Computed values

According to rVV10, monoclinic VNi2Se6 (C2/m, No. 12) (with the lattice vectors of VNi2Te6) has a density of states within about 0.2 eV of the Fermi energy of 0.596 states/eV per atom, an electron spin polarization in an energy window around E_F of 53.11 % and a largest single-site spin moment (m_max) of 1.468 Bohr magnetons.

According to r2SCAN, Cr4NiGaC2 (P-6m2) has a density of states within about 0.2 eV of the Fermi energy of 0.957 states/eV per atom.

According to PBEsol, Hf3TaCu4 (P4/mmm) has a density of states within about 0.2 eV of the Fermi energy of 1.158 states/eV per atom.

At the AM05 level, monoclinic Mn2Pd3Ni (C2/m, No. 12) shows a density of states within about 0.2 eV of the Fermi energy of 0.685 states/eV per atom, an electron spin polarization in an energy window around E_F of -31.46 % and a largest single-site spin moment (m_max) of 3.945 Bohr magnetons.

At the r2SCAN level, Ru3Ni2Al5 (P2/m) shows a density of states within about 0.2 eV of the Fermi energy of 0.197 states/eV per atom.

According to LDA, orthorhombic MoRuCo (Amm2, No. 38) ((001) biaxial strain, ε = -1%) has a density of states within about 0.2 eV of the Fermi energy of 0.959 states/eV per atom.

According to HSE06+D3(BJ), monoclinic HfZr2STe5 (Cm, No. 8) ((001) biaxial strain, ε = +1%) has a density of states within about 0.2 eV of the Fermi energy of 0.087 states/eV per atom.

According to PBEsol, trigonal In3As2Sb (P-3m1, No. 164) (+2.4% [0001] uniaxial strain) has a density of states within about 0.2 eV of the Fermi energy of 0.480 states/eV per atom, an E_strained − E_unstrained of 2.107 meV atom⁻¹ and a uniaxial stress (tension positive) of 1.196 GPa.

At the WC level, orthorhombic Fe5Al3 (Cmmm, No. 65) (under uniaxial strain of +1.5% in the [001] direction, other dimensions fixed) shows a density of states within about 0.2 eV of the Fermi energy of 0.958 states/eV per atom, an electron spin polarization in an energy window around E_F of -33.31 % and a largest single-site spin moment (m_max) of 2.004 Bohr magnetons.

According to HLE17, tetragonal Cu5Ir (P4/mmm, No. 123) has a density of states within about 0.2 eV of the Fermi energy of 0.570 states/eV per atom.

At the r2SCAN level, orthorhombic AgAu4PdSn2 (Pmm2, No. 25) shows a density of states within about 0.2 eV of the Fermi energy of 0.303 states/eV per atom.

According to PBEsol, tetragonal CrSn3 (I4/mmm, No. 139) has a density of states within about 0.2 eV of the Fermi energy of 0.511 states/eV per atom, an electron spin polarization in an energy window around E_F of 12.22 % and a largest single-site spin moment (m_max) of 3.978 Bohr magnetons.

At the PBEsol level, Pd2CoSn (F-43m) shows a density of states within about 0.2 eV of the Fermi energy of 1.232 states/eV per atom, an average Fermi velocity of 2.587 10⁵ m/s, an electron spin polarization in an energy window around E_F of -64.64 % and a largest single-site spin moment (m_max) of 1.264 Bohr magnetons.

At the PBEsol level, rhombohedral Mg2NiCu3 (R-3m, No. 166) shows a density of states within about 0.2 eV of the Fermi energy of 0.354 states/eV per atom.

According to r2SCAN-L, rhombohedral Hf2ZrN2 (R3m, No. 160) has a density of states within about 0.2 eV of the Fermi energy of 0.318 states/eV per atom.

At the SOGGA level, rhombohedral Co3Ga2Al2 (R-3m, No. 166) shows a density of states within about 0.2 eV of the Fermi energy of 0.706 states/eV per atom.

At the rSCAN level, TiRh (P4/mmm) (+3% uniaxial strain along [001]) (remark: doubtful: the average over energy may be far from the value at the Fermi level itself, and can even change the other way) shows a density of states within about 0.2 eV of the Fermi energy of 1.158 states/eV per atom.

At the MS0 level, orthorhombic Nb3B4 (Immm, No. 71) ((100) biaxial strain, ε = +1%) shows a density of states within about 0.2 eV of the Fermi energy of 0.298 states/eV per atom.

According to OFR2, tetragonal Ti3NbCu2 (P4/mmm, No. 123) ((100) biaxial strain, ε = -1.2%) has a density of states within about 0.2 eV of the Fermi energy of 1.443 states/eV per atom.

According to r2SCAN, tetragonal CdIr2Ga2 (P4/mbm, No. 127) has a density of states within about 0.2 eV of the Fermi energy of 0.248 states/eV per atom.

According to r2SCAN, rhombohedral CoHfF6 (R-3, No. 148) (remark: doubtful: the cell isn't fully relaxed) has a density of states within about 0.2 eV of the Fermi energy of 0.985 states/eV per atom, an electron spin polarization in an energy window around E_F of -100 % and a largest single-site spin moment (m_max) of 2.774 Bohr magnetons.

According to LDA, tetragonal UNi2P2 (P4/nmm, No. 129) has a density of states within about 0.2 eV of the Fermi energy of 1.623 states/eV per atom, an electron spin polarization in an energy window around E_F of 62.40 % and a largest single-site spin moment (m_max) of 1.502 Bohr magnetons.

At the r2SCAN level, monoclinic PtCoGa (C2/m, No. 12) shows a density of states within about 0.2 eV of the Fermi energy of 0.563 states/eV per atom, an electron spin polarization in an energy window around E_F of -53.23 % and a largest single-site spin moment (m_max) of 1.693 Bohr magnetons.

At the AM05 level, Nb3Si2 (P4/mbm) (remark: doubtful: the average over energy may be far from the value at the Fermi level itself, and can even change the other way) shows a density of states within about 0.2 eV of the Fermi energy of 0.701 states/eV per atom.